First-principles data

crystal, space group, functional, result
TiFe₁₄Al, "Cmmm, no. 65", r²SCAN, EFG tensor eigenvalue Vzz for Ti 2.14 ×10²¹ V/m²; Ti-site field-gradient asymmetry parameter 0.35; magnitude of CQ(Ti) 12.8 MHz; highest ν_NQR(Ti) 2.70 MHz; EFG tensor eigenvalue Vzz for Al 0.47 ×10²¹ V/m²; Al-site field-gradient asymmetry parameter 0.39
SrAuP, "P6̄m2, no. 187", r²SCAN, C11 154 GPa; C12 56.2 GPa; C13 36.1 GPa; C33 95.2 GPa; C44 33.0 GPa